DFT results

[DFT (LDA)] WMo2CrC4 [Cm] (remark: doubtful: it includes the strain energy of another functional's geometry): E_rel (reference: Pmm2 ordering, 44% unlike pairs) = 3.283 meV per atom